Computed values

Compound  Symmetry  System  Theory  Remark  Result
aluminium nitride  -  gallium–hydrogen defect pair (Ga_{Al}–H_{i}), charge 0, spin 1/2, about Cs symmetry, nucleus: Al with 4 N at 1.88 to 1.90 Å, 3.97 Å from the atom with the most spin, mean of 2 alike  DD-PBE0 on HSE06 geometries  this charge is never the stable one  ²⁷Al C_Q 1.77 MHz; atomic spin population (Voronoi partitioning) 0.011 electrons
clean β-Ga2O3(010) surface  -  Zr atom (in Cl3Zr; bonded to 3 Cl, and to 3 O of the surface) of reacted ZrCl4 (split into Cl3Zr (on Ga and O) and Cl (on Ga)), surface concentration Γ = 0.73 nm⁻²  HSE06 ΔSCF on r2SCAN+rVV10 geometries  its lab check passed, but had no case like this; the surface is metastable, as it has a lower form; its calibration, in a metal, may not carry over; other products may be lower; less sure for a transition metal in a compound  binding energy E_b of the zirconium 3d5/2 level with respect to the vacuum level of the surface without adsorbates (calibrated to one measured line) 187.51 eV
an α-In2Se3-type monolayer of AlGaS2Se (S-Al-Se-Ga-S from the bottom)  -  the polar form is the one with its fourfold metal below, in a form that is polar, but stacked as AbBaC, on its own relaxed lattice  r2SCAN+rVV10  not checked against measurements  energy relative to the polar form -15.74 meV per 5-atom cell
Zr  P63/mmc  in shear on (0001) along [1-100], other stresses relaxed  GGA-PBEsol  -  τ_true(γ = 17.5%) 2.52 GPa; τ_true(γ = 18.4%) 2.48 GPa; τ_true(γ = 19.2%) 2.40 GPa; τ_true(γ = 21%) 2.01 GPa
alpha-aluminum(III) oxide  -  niobium on the aluminum site (Nb_{Al}), charge 0, spin 1, about C3 symmetry, nucleus: Al with 6 O at 1.84 to 2.00 Å, 3.49 Å from the atom with the most spin, mean of 3 alike  DD-PBE0 on HSE06 geometries  the isotropic part lacks core polarization  ²⁷Al isotropic hyperfine coupling constant 7.27 MHz; ²⁷Al dipolar hyperfine coupling b (A_∥ = a_iso + 2b) 0.75 MHz
In_Si defect near the interface between amorphous SiO2 and the amorphous InGaZnO4 beneath it  -  d = 0.9 Å from interface 2 into a-SiO2, local coordination 4 × O  r²SCAN  one site in one model; shallow levels aren't counted; includes a wider rearrangement of the stack  equilibrium trap charge state with E_F at E_v of a-InGaZnO4 0.00 e; stable defect charge for the Fermi level at the bottom of the conduction band of amorphous InGaZnO4 -1 e
SrTiO3 (perovskite, 8 f.u. cell, 4 Ba in place of Sr)  -  one quasi-random cell, (111) film at 0% biaxial strain, space group Cc, pseudocubic axes a ≤ b ≤ c  GGA-PBEsol  not checked against measurements; for one orientation of the dopants; omits the quantum motion that keeps real SrTiO3 non-polar; includes local shifts around the defects  polar displacement parallel to a averaged over titanium sites 0.071 Å; mean polar displacement Δ_Ti along b 0.078 Å; mean polar displacement Δ_Ti along c 0.078 Å
CH4/TaC(100), clean surface  -  not dissociated, surface concentration 0.78E14 cm-2  rev-vdW-DF2  the same calculation in r2SCAN+rVV10 missed its lab check  adsorption energy E_ads (negative = exothermic) -0.17 eV
complex of chlorine with a Si dangling bond (back-bonded to 2 Si + 1 O) in the near-interface region of Al2O3 on Si(001)  -  0.6 Å inside the Si from interface 1, where its top (001) surface meets Al2O3  r²SCAN  one site in one model; shallow levels aren't counted; a lower structure may be missing  single stable charge state over the full range of E_F in the Si gap 0.00 e
La2O3(0001) (hexagonal, hydroxylated, 10.0 OH/nm²)  -  Cl atom (bonded to Hf, and to 2 La of the surface) of intact adsorbed HfCl4, surface concentration Γ = 0.83 nm⁻²  HSE06 ΔSCF on r2SCAN+rVV10 geometries  its lab check passed, but had no case like this; one of several forms of this termination; the surface is metastable, as it has a lower form; a bond of the surface opens; a little less sure, as it converged slowly  binding energy E_b of the chlorine 2p3/2 level with respect to the vacuum level of the surface without adsorbates (calibrated to one measured line) 202.18 eV
the reaction Ni(dmap)2* → Ni(CH3N(CH3)CH2C(CH3)O)(dmap)* + H* on Ni(111)  -  dmap: 1-dimethylamino-2-propoxide  RPBE//rev-vdW-DF2  this method puts whole depositions too far uphill  energy change of the surface reaction, each species adsorbed on its own 0.09 eV
monolayer GaSe-type AlTe on a polar α-In2Se3-type In2S3 monolayer  -  1×1 AlTe cells on 1×1 polar-layer cells, polar layer strained, dipole toward the GaSe-type overlayer on its fourfold side  rev-vdW-DF2  not checked against measurements  valence band offset (GaSe-type AlTe's edge minus the polar layer's) 0.159 eV; valence band edge of GaSe-type AlTe relative to the vacuum below the polar layer -7.016 eV
Mg1 O2 Zn1  Pmc21  beryllium on the magnesium site (Be_{Mg}), ordered compound, μ_i set to the pure elements  r2SCAN with HSE06 band edges  not checked against measurements  energy of defect formation with the Fermi level at the gap centre 0.42 eV; q minimizing the formation energy E_f(q) at E_F = E_g/2 above the VBM 0.00 e
non-crystalline In–Ga–Zn oxide with [In]:[Ga]:[Zn] = 3:2:1  -  O atom (neighbours Ga at 2.08 Å (which has 6 O), In at 2.12 Å (6 O), Ga at 2.19 Å (5 O), In at 2.28 Å (6 O); 3.9 Å from the defect) at interstitial H (charge -1; as H on metal; nearest metals Ga at 1.7 Å, Ga at 1.9 Å, Ga at 2.8 Å, Ga at 2.9 Å and In at 3.3 Å)  LAK on r2SCAN geometries  such values missed their lab check; a learned potential made the glass; usually not the lowest form at this charge  C_Q (e²qQ/h) of ¹⁷O -1.73 MHz; quadrupolar asymmetry parameter η_Q 0.81
amorphous In-Ga-Zn oxide (In:Ga:Zn = 5:1:3)  -  O atom (of a hydroxyl; neighbours In at 2.12 Å (which has 5 O), In at 2.25 Å (6 O), In at 2.44 Å (6 O); H at 1.042 Å; 1.04 Å from the defect) at interstitial H (charge +1; as a hydroxyl; nearest metals In at 2.6 Å, In at 2.6 Å, In at 2.7 Å, In at 2.7 Å and In at 2.8 Å), 1 eV broadening, energy scale calibrated to ZnO's measured peak  LAK with a full core hole on r2SCAN geometries  not checked against measurements; a learned potential made the glass  O K-edge absorption cross section at the 1st of 4 peaks 0.77 Mb; absolute height of the 2nd of 4 peaks in the oxygen K-edge absorption spectrum 0.78 Mb; σ_peak (O K-edge XAS, peak 3 of 4) 1.29 Mb; O K-edge NEXAFS peak height (absolute cross section, 4th of 4 peaks) 0.41 Mb
hydrolysis of the Si–O bond in the SiO2 cluster model Si(OH)2F-OSiH3 by H2O in aqueous solution  -  no further explicit solvent waters, etchant at 1 M, associative pathway  r2SCAN-D4/SMD//B3LYP-D4  this method missed its lab check  Gibbs energy change ΔG for forming the prereaction complex from the separated reactants at 25 °C 1.7 kJ/mol; first transition-state free energy referenced to the reactants at infinite separation (silicon–oxygen bond formation, 25 °C) 38.6 kJ/mol; G(adduct intermediate) − G(separated reactants) at 25 °C 36.5 kJ/mol; Gibbs energy of the Si–O cleavage/H-transfer transition state TS2 at 25 °C relative to the reactants at infinite separation 116.4 kJ/mol; G(product complex) − G(separated reactants) at 25 °C 22.5 kJ/mol